Simulation summary

* monoclinic MoSc₅N₆ in C2/m: r2SCAN electronic density of states near the Fermi level (within about 0.4 eV) 0.381 states/eV per atom
* orthorhombic Zn₂HgS₂Te in Imm2, Al_Hg defect, on 1 of 5 sublattice sites: PBEsol electronic density of states near the Fermi level (within about 0.4 eV) 0.192 states/eV per atom
* orthorhombic Zn₂HgTe₃ in Imm2, (010)-oriented surface, 13.2 Å thick film: HSE06 calculated bandgap energy 1.7 eV
* tetragonal CoRh in P4mm, (110)-oriented surface, 7.4 Å thick film: BEEF-vdW work function 5.1 eV
* orthorhombic Al₃Co₃NbTa₂Li₃ in Imm2: PBEsol (remark: doubtful) average electron effective mass 0.35 m0
* Si4Ge3Sn in Pmm2: PBEsol calculated widest gap in the density of states around EF 0.330 eV, calculated HOMO-LUMO gap 0.330 eV
* orthorhombic BiAg₃Te₄ in Pmn2₁, (010)-oriented surface, 15.5 Å thick film: HSE06 work function 5.2 eV
* LaTi2Rh2 in I4/mmm, neutral Ti vacancy, 25-atom cell, from the pure elements: r²SCAN+SOC (remark: doubtful: it includes the strain energy of another functional's geometry) defect formation enthalpy ΔHf 2.3 eV